Computed values

[HSE06] monoclinic zirconia (P2_1/c), Ti_Zr, charge -2, spin 1, about C1 symmetry, nucleus: O with 3 Zr at 2.11 to 2.20 Å and 1 Ti at 2.26 Å, 2.26 Å from the atom with the most spin: isotropic ¹⁷O hyperfine constant A_iso = 1.96 MHz, A_dip(¹⁷O) (A∥ = A_iso + 2A_dip) = -0.87 MHz, nuclear quadrupole coupling constant of ¹⁷O = -0.62 MHz, η_EFG = 0.53, Voronoi spin population of the atom = 0.036 electrons, l = 0 projected spin population in the atom's PAW sphere = -0.001 electrons
[DD-PBE0 on HSE06 geometries] α-quartz silica (P3_221), Zr_Si–H_i, charge 0, spin 1/2, about C1 symmetry, nucleus: O with 2 Si at 1.61 to 1.62 Å, 3.47 Å from the atom with the most spin (remark: this charge is never the stable one): isotropic ¹⁷O hyperfine constant A_iso = -41.9 MHz, A_dip(¹⁷O) (A∥ = A_iso + 2A_dip) = -2.05 MHz, nuclear quadrupole coupling constant of ¹⁷O = -5.60 MHz, Voronoi spin population of the atom = 0.042 electrons
[PBEsol on HSE06 geometries] sapphire (alumina), Fe_i, charge 0, spin 1, about S6 symmetry, nucleus: O with 4 Al at 1.85 to 2.05 Å and 1 Fe at 2.13 Å, 2.13 Å from the atom with the most spin, mean of 6 alike: isotropic ¹⁷O hyperfine constant A_iso = -20.9 MHz, A_dip(¹⁷O) (A∥ = A_iso + 2A_dip) = -3.38 MHz, Voronoi spin population of the atom = 0.027 electrons
[DD-PBE0 on HSE06 geometries] InGaZnO4 (P2/m), Hf on In's site next to a vacancy of In, Ga and Zn ordered in rows, charge -1, spin 1/2, on the In site with 6 O at a mean 2.19 Å and the In site with 6 O at a mean 2.19 Å, about C1 symmetry, nucleus: O with 1 Zn at 2.02 Å and 2 In at 2.23 Å, with the most spin: isotropic ¹⁷O hyperfine constant A_iso = -50.3 MHz, A_dip(¹⁷O) (A∥ = A_iso + 2A_dip) = -133 MHz, nuclear quadrupole coupling constant of ¹⁷O = -14.6 MHz, Voronoi spin population of the atom = 0.927 electrons
[HSE06] baddeleyite-type hafnium oxide, Mo_Hf, charge -3, spin 1/2, about C1 symmetry, nucleus: O with 3 Hf at 2.09 to 2.19 Å and 1 Mo at 2.17 Å, 2.17 Å from the atom with the most spin (remark: this charge is never the stable one): isotropic ¹⁷O hyperfine constant A_iso = 2.75 MHz, A_dip(¹⁷O) (A∥ = A_iso + 2A_dip) = -3.32 MHz, nuclear quadrupole coupling constant of ¹⁷O = -1.40 MHz, η_EFG = 0.32, Voronoi spin population of the atom = 0.033 electrons, site-projected net spin of p character (PAW sphere) = 0.006 electrons
[PBEsol on HSE06 geometries] MgO (Fm-3m), vacancy of Mg, charge +1, spin 3/2, about C2v symmetry, nucleus: O with 5 Mg at 2.12 to 2.23 Å, 2.97 Å from the atom with the most spin (remark: HSE06, which gave the structure, may spread the hole too far): isotropic ¹⁷O hyperfine constant A_iso = -8.20 MHz, A_dip(¹⁷O) (A∥ = A_iso + 2A_dip) = -20.1 MHz, nuclear quadrupole coupling constant of ¹⁷O = -6.88 MHz, Voronoi spin population of the atom = 0.490 electrons
[r²SCAN on HSE06 geometries] bixbyite indium oxide (Ia-3), N_O–N_O, charge +1, spin 1/2, about C2 symmetry, nucleus: O with 4 In at 2.12 to 2.27 Å, 3.28 Å from the atom with the most spin, mean of 2 alike (remark: in a test radical the isotropic part was over 25% off the all-electron value): isotropic ¹⁷O hyperfine constant A_iso = -11.2 MHz, A_dip(¹⁷O) (A∥ = A_iso + 2A_dip) = -2.95 MHz
[DD-PBE0 on HSE06 geometries] ordered Hf0.5Zr0.5O2 (Pc), Ge_Hf, polar orthorhombic phase, Hf and Zr in alternate (001) planes, charge -1, spin 1/2, about C1 symmetry, nucleus: O with 1 Ge at 1.93 Å, 1 Hf at 2.07 Å and 1 Zr at 2.19 Å, 1.93 Å from the atom with the most spin (remark: this charge is never the stable one): isotropic ¹⁷O hyperfine constant A_iso = -52.8 MHz, A_dip(¹⁷O) (A∥ = A_iso + 2A_dip) = -11.8 MHz, nuclear quadrupole coupling constant of ¹⁷O = -3.74 MHz, Voronoi spin population of the atom = 0.074 electrons
[DD-PBE0 on HSE06 geometries] sinoite (disilicon dinitride oxide), B_Si, charge 0, spin 1/2, about C1 symmetry, nucleus: O with 2 Si at 1.61 to 1.64 Å, 2.73 Å from the atom with the most spin: isotropic ¹⁷O hyperfine constant A_iso = -1.02 MHz, A_dip(¹⁷O) (A∥ = A_iso + 2A_dip) = -3.39 MHz, nuclear quadrupole coupling constant of ¹⁷O = -5.48 MHz, Voronoi spin population of the atom = 0.016 electrons
[PBEsol on HSE06 geometries] monoclinic gallium oxide, F_O–V_Ga, charge 0, spin 1, on the Ga site with 4 O at a mean 1.84 Å and the O site with 3 Ga at a mean 1.91 Å, about C1 symmetry, nucleus: O with 3 Ga at 1.86 to 2.01 Å, 4.91 Å from the atom with the most spin: isotropic ¹⁷O hyperfine constant A_iso = -16.4 MHz, A_dip(¹⁷O) (A∥ = A_iso + 2A_dip) = -34.2 MHz, Voronoi spin population of the atom = 0.437 electrons
[DD-PBE0 on HSE06 geometries] zircon-type hafnium silicate, V_Hf, charge -3, spin 1/2, about Cs symmetry, nucleus: O with 1 Si at 1.69 Å and 1 Hf at 2.35 Å, with the most spin (remark: this charge is never the stable one): isotropic ¹⁷O hyperfine constant A_iso = -40.3 MHz, A_dip(¹⁷O) (A∥ = A_iso + 2A_dip) = -132 MHz, nuclear quadrupole coupling constant of ¹⁷O = -14.9 MHz, Voronoi spin population of the atom = 0.893 electrons